Be at the fcc Cu Σ5 (310)[001] symmetric tilt GB, 1 solute atom per 0.81 nm² by RPBE (remark: the same calculation in r2SCAN missed its lab check) → solute segregation energy to the lowest-energy site from a substitutional site in bulk Cu (negative if bound) -0.51 eV